Calculated properties

trigonal PtNiAl3 in No. 156 by DFT-r2SCAN => mean density of states in a window of roughly ±0.2 eV centred on EF 0.190 states/eV per atom
Ge2Sc2S5, 2D sheet by WC => calculated smallest valence-to-conduction band gap at the same k-point 0.943 eV
B3 MgO by SevenNet-0+D3(BJ) (machine-learned potential) => formation energy -2.7 eV atom⁻¹; vs experiment: MgO (Fm-3m): formation enthalpy = -603 kJ/mol (from combustion enthalpy of the element)
orthorhombic Mn2Co2N in No. 65 by PET-OMat-S (machine-learned potential) => wavenumber of the lowest-lying optical phonon at the Brillouin zone centre (negative if imaginary) 107.2 1/cm